Compound & Symmetry & System & Method & Remark & Result \\
\hline
RuRhBaO$_{6}$ & P312 & at 300 K & r²SCAN & - & κ$_{lat}$ (a axis) 6.9 W m⁻¹ K⁻¹; lattice thermal conductivity along [010] 6.9 W m⁻¹ K⁻¹; κ$_{lat}$ (c axis) 2.8 W m⁻¹ K⁻¹ \\
AuPS$_{2}$ & Pm & - & r²SCAN and r²SCAN+rVV10 & - & maximum polar LO phonon wavenumber 613 cm^-1 \\
Zn$_{2}$GeO$_{4}$ & P4$_{1}$22 & - & r²SCAN & - & elastic stiffness C11 318 GPa; elastic stiffness C12 104 GPa; elastic stiffness C13 153 GPa; elastic stiffness C33 238 GPa; elastic stiffness C44 105 GPa; elastic stiffness C66 50.5 GPa \\
TiRb$_{2}$O$_{3}$ & Cmce & - & r²SCAN & - & mean atomic volume 19.9 Å³ per atom \\
Nb$_{2}$CaO$_{4}$ & Pbcm & - & r²SCAN & without LO-TO splitting & highest phonon wavenumber at q = 0 (without LO–TO splitting) 708 cm^-1 \\
BiCa$_{4}$AsO & I4mm & - & r²SCAN & - & vibrational Helmholtz energy A$_{vib}$ at 50 K 33 meV atom⁻¹; vibrational Helmholtz energy A$_{vib}$ at 100 K 28 meV atom⁻¹; vibrational Helmholtz energy A$_{vib}$ at 200 K 9 meV atom⁻¹; vibrational Helmholtz energy A$_{vib}$ at 298 K -21 meV atom⁻¹; vibrational Helmholtz energy A$_{vib}$ at 600 K -155 meV atom⁻¹; vibrational Helmholtz energy A$_{vib}$ at 1000 K -392 meV atom⁻¹ \\
Sn$_{3}$BaO$_{4}$ & P$\bar{6}$2c & - & r²SCAN & - & Raman shift Δν̃ of the most intense peak 380 cm^-1; area percentage of the strongest Raman peak 29; Raman scattering efficiency S of the strongest mode 720 ×10⁻⁹ per cm per sr; summed Raman efficiency ΣS_i (all peaks) 2500 ×10⁻⁹ per cm per sr; average high-frequency dielectric constant ε$_{∞}$ 5.50 \\
K4Y3SbSe8 & R-3m & at 600 K & r²SCAN+rVV10 & - & κ$_{lat}$ (a axis) 1.6 W m⁻¹ K⁻¹; lattice thermal conductivity along [010] 1.6 W m⁻¹ K⁻¹; κ$_{lat}$ (c axis) 1.0 W m⁻¹ K⁻¹ \\
orthorhombic RuMoP & - & - & r²SCAN & without LO-TO splitting & highest phonon wavenumber at q = 0 (without LO–TO splitting) 442 cm^-1 \\
Cu2CdSiSe2S2 & C2 & - & r²SCAN & - & elastic stiffness C46 -0.6 GPa \\
NbZrO$_{4}$ & I4$_{1}$md & - & r²SCAN & has imaginary modes; may be too low, without LO-TO splitting & phonon cutoff frequency 709 cm^-1 \\
Ga$_{2}$CaAs$_{2}$O$_{7}$ & R32 & hole carriers & r²SCAN with spin–orbit coupling & - & S (900 K, doping 1e+18 cm⁻³) 841 μV/K; S (900 K, doping 1e+19 cm⁻³) 642 μV/K; S (900 K, doping 1e+20 cm⁻³) 444 μV/K; S (900 K, doping 1e+21 cm⁻³) 244 μV/K \\
Bi$_{2}$Pd$_{4}$Zr$_{3}$Sb$_{2}$ & I$\bar{4}$2m & - & r²SCAN & - & optical dielectric constant 18.8; ε$_{0}$ − ε$_{∞}$ 3.03; n 4.34; birefringence δ 0.137; reflectance in the transparent region below the gap 0.391; electronic polarizability α$_{e}$ 52.9 Å³ per formula unit \\
MoLiO$_{2}$ & R$\bar{3}$m & at 600 K & r²SCAN+U & - & lattice thermal conductivity κ$_{L}$ of an individual 100 nm crystallite along the a axis 3.7 W m⁻¹ K⁻¹; grain-interior phonon thermal conductivity parallel to b at 100 nm grain size 3.7 W m⁻¹ K⁻¹; lattice thermal conductivity κ$_{L}$ of an individual 100 nm crystallite along the c axis 2.0 W m⁻¹ K⁻¹ \\
CaBa$_{2}$B$_{6}$O$_{12}$ & R$\bar{3}$ & hole carriers & r²SCAN with spin–orbit coupling & - & maximum PF/τ at 300 K 16 ×10¹⁰ W/(m K² s); maximum PF/τ at 600 K 18 ×10¹⁰ W/(m K² s); maximum PF/τ at 900 K 17 ×10¹⁰ W/(m K² s) \\
CrLaSrO$_{4}$ & I4mm & at 600 K & r²SCAN+U & - & frequency at which the normalised accumulated lattice thermal conductivity reaches 50% 68 cm^-1; frequency at which the normalised accumulated lattice thermal conductivity reaches 90% 377 cm^-1 \\